Computed values

r2SCAN meta-GGA gives rhombohedral Mg1 N2 V1 (space group R-3m, #166) a net moment of 0.00 μB/atom. r2SCAN+rVV10 predicts that tetragonal ordered K0.2Li0.8Br (space group I-4, #82) has a net moment of 0.00 μB/atom.